DFT results

We ran LDA on a neutral In monovacancy (site 3 of 3) in Ga₅In₃Sb₈ in P3m1 (48-atom cell, from the pure elements) (remark: doubtful: it includes the strain energy of another functional's geometry) and found that its defect formation energy is 2.17 eV.
When a neutral Sn monovacancy in SnWS₄ in P3̄m1 (48-atom cell, from the pure elements) is calculated with r2SCAN-L (remark: doubtful: it includes the strain energy of another functional's geometry), the defect formation energy is 3.14 eV.
We ran PBEsol on a neutral P self-interstitial in MoPdP₂ in P6₃/mmc (32-atom cell, from the pure elements) and found that its defect formation energy is 2.39 eV.
When neutral antisite Mn on the Ir sublattice in AlIrMn₂ in F4̄3m (32-atom cell, from the pure elements) is calculated with SCAN+rVV10 (remark: doubtful: it includes the strain energy of another functional's geometry), the defect formation energy is 2.25 eV.
When a neutral Yb monovacancy (12-fold site) in Cu₄Yb₃Si₄ in C2/m (33-atom cell, from the pure elements) is calculated with SG4 (remark: doubtful: it includes the strain energy of another functional's geometry), the defect formation energy is 3.85 eV.
We ran optB88-vdW on a neutral Au monovacancy in AuPd₅As in P4/mmm (28-atom cell, from the pure elements) (remark: doubtful: it includes the strain energy of another functional's geometry) and found that its defect formation energy is 1.57 eV.
We ran r2SCAN on neutral antisite Co on the Cu sublattice (site 4 of 5) in Cu₅NiCo₂ in Pmm2 (32-atom cell, from the pure elements) and found that its defect formation energy is 0.29 eV.
We ran optB88-vdW on a neutral Mg monovacancy (next to 12 Cu, 1 Mg and 3 Y) in Cu₈YMg₃ in P1 (36-atom cell, from the pure elements) (remark: doubtful: it includes the strain energy of another functional's geometry) and found that its defect formation energy is 1.28 eV.